Computed values

According to PET-OMAD-S (machine-learned potential), GaHf$_{4}$C$_{2}$Se (space group P-6m2, No. 187) has an E$_{form}$ of -1.03 eV per atom.
At the r²SCAN+D3(BJ) level, Sb2Se3S (space group Cm) shows an E$_{form}$ of -0.26 eV per atom.
According to MS1, Sn$_{3}$Ge$_{5}$ (space group P-43m, No. 215) has an E$_{form}$ of 0.05 eV per atom.
At the HSE06 hybrid DFT level, Ga$_{2}$PdRu (space group Fm-3m, No. 225) shows an E$_{form}$ of -0.61 eV per atom.
At the r²SCAN+D3(BJ)-ATM level, Rb$_{4}$H$_{2}$O$_{2}$BrCl (space group Pm, No. 6) (remark: doubtful: it includes the strain energy of another functional's geometry) shows an E$_{form}$ of -1.75 eV per atom.
At the rev-vdW-DF2 level, Pt$_{2}$WSe$_{4}$Te$_{2}$ (space group C2/m, No. 12) (remark: doubtful: it includes the strain energy of another functional's geometry) shows an E$_{form}$ of -0.13 eV per atom.
At the DFT (PBEsol) level, CuPtPS$_{2}$ (space group Cmc2$_{1}$, No. 36) shows an E$_{form}$ of -0.53 eV per atom.
According to DFT-LDA, AlIn$_{4}$P$_{5}$ (space group I-4m2, No. 119) (remark: doubtful: it includes the strain energy of another functional's geometry) has an E$_{form}$ of -0.27 eV per atom.
At the MS1 level, AgCsO$_{2}$ (space group C2/c, No. 15) shows an E$_{form}$ of -0.80 eV per atom.
At the DFT (PBEsol) level, ZrSc$_{2}$N$_{2}$ (space group R-3m, No. 166) shows an E$_{form}$ of -1.66 eV per atom.
According to MS2, Ag$_{3}$PdLa$_{4}$ (space group P4/mmm, No. 123) (remark: doubtful: it includes the strain energy of another functional's geometry) has an E$_{form}$ of -0.33 eV per atom.
At the HSE06 hybrid DFT level, AlIn$_{2}$As$_{2}$N (space group Imm2, No. 44) (remark: doubtful: it includes the strain energy of another functional's geometry) shows an E$_{form}$ of -0.22 eV per atom.
According to r2SCAN meta-GGA, NbW$_{3}$ (space group Pm-3n, No. 223) has an E$_{form}$ of 0.18 eV per atom.
According to r2SCAN meta-GGA, CuLuSe$_{2}$ (space group C2/m, No. 12) has an E$_{form}$ of -1.37 eV per atom.
According to TM, lithium hexafluorogermanate (space group P-31m, No. 162) has an E$_{form}$ of -2.82 eV per atom.
At the HSE06 hybrid DFT level, SnMgPd (space group F-43m, No. 216) shows an E$_{form}$ of -0.64 eV per atom.